compound & space group & system & functional & remark & result \\
\hline
monoclinic KPb$_{5}$AlO$_{12}$ & C2/m & - & DFT-r2SCAN & - & formation energy per atom -1.3 eV atom⁻¹ \\
MgHg3Te4 & P-43m & - & r2SCAN+rVV10 & - & formation energy per atom -0.4 eV atom⁻¹ \\
orthorhombic Sc$_{2}$GaAlTe$_{6}$ & Pmn2$_{1}$ & - & DFT-r2SCAN & - & average volume per atom 33 Å^3/atom \\
cubic LiPdIn$_{2}$ & Fm$\bar{3}$m & temperature: 1200 & PET-MAD & - & difference between the highest and lowest coefficients of linear thermal expansion along the lattice axes over 300–1200 K, from molecular dynamics with a universal machine-learning interatomic potential 0.0 10⁻⁶/K \\
alpha-Na2S2 & P-62m & - & r2SCAN+rVV10 & - & net magnetization 0.0 μ_B/atom \\
trigonal Hf$_{5}$TiC$_{6}$(01$\bar{1}$4) & P$\bar{3}$m1 & - & DFT-r2SCAN & - & r2SCAN molecular adsorption energy of NH$_{3}$ -0.95 eV \\
tetragonal Y$_{8}$Bi$_{7}$Te$_{9}$ & P$\bar{4}$m2 & - & r2SCAN+rVV10 & - & compression modulus 64 GPa \\
tetragonal TiWO$_{4}$ & I4$_{1}$md & - & DFT-r2SCAN & - & average volume per atom 11 Å^3/atom \\
triclinic Sr$_{2}$CoMnSi$_{2}$O$_{10}$ & P$\bar{1}$ & - & DFT-r2SCAN & - & volumetric mass density 4.54 g/cm^3; signed distance to the hull of all other phases (positive above) 53 meV/atom; cohesion energy 5.66 eV atom⁻¹ \\
orthorhombic FeCo$_{2}$Si$_{3}$ & P2$_{1}$2$_{1}$2$_{1}$ & - & DFT-r2SCAN & the magnetic order is undecided & largest site-resolved magnetic moment 0.93 μ_B; magnetisation μ$_{0M}$ 0.36 T; spin polarization ratio at the Fermi energy (absolute value) 97 %; lowest energy among non-FM spin configurations, referenced to FM 1 meV per magnetic atom \\
monoclinic Ag$_{6}$Mg$_{3}$P$_{4}$S$_{16}$ & Pc & - & r2SCAN+rVV10 & - & formation energy per atom -0.5 eV atom⁻¹ \\
triclinic MnAl$_{30}$HfO$_{48}$ & P1 & - & DFT-r2SCAN & - & compression modulus 248 GPa \\